Calculated properties

ScB in Pnma, no. 62
functional: r2SCAN meta-GGA
net magnetization: 0.00 μB per atom

YTh3Cr8Al6C6 in Cm, no. 8
functional: DFT (PBEsol)
net magnetization: 0.00 μB per atom

MgCu2Ag in R-3, no. 148
functional: r2SCAN meta-GGA
net magnetization: 0.00 μB per atom

AuRuO2 in Cmc21, no. 36
functional: r2SCAN meta-GGA
net magnetization: 0.00 μB per atom

DyMo2Fe10 in Immm, no. 71
functional: r2SCAN meta-GGA
remark: 4f moments left out
net magnetization: 1.78 μB per atom
lab value: DyMo2Fe10 (ThMn12 type, I4/mmm): saturation moment per atom 0.338 μB (4.2 K)

GaAsO4 in Pnc2
functional: r²SCAN+rVV10
net magnetization: 0.00 μB per atom

GeN in P3m1, no. 156
functional: r2SCAN meta-GGA
net magnetization: 0.00 μB per atom

Y2CoNi9 in Immm, no. 71
functional: r2SCAN meta-GGA
net magnetization: 0.42 μB per atom

LuMgTiH7 in P3m1, no. 156
functional: r²SCAN+rVV10
net magnetization: 0.00 μB per atom

Ca4V3O7 in R-3, no. 148
functional: HSE06 hybrid DFT
net magnetization: 0.00 μB per atom

SrWBS5 in Cmme, no. 67
functional: r2SCAN meta-GGA
net magnetization: 0.00 μB per atom

MnHfN2 in P3m1, no. 156
functional: r²SCAN+U
net magnetization: 0.00 μB per atom

Mo2SiO6 in P42/mnm, no. 136
functional: r2SCAN meta-GGA
net magnetization: 0.00 μB per atom

ReCoCu2AuGe in C2/m, no. 12
functional: r2SCAN meta-GGA
net magnetization: 0.00 μB per atom

Be3In2O4 in I-42m, no. 121
functional: r2SCAN meta-GGA
net magnetization: 0.00 μB per atom

Li3BaSr2Bi3 in P63/mcm, no. 193
functional: r²SCAN+rVV10
net magnetization: 0.00 μB per atom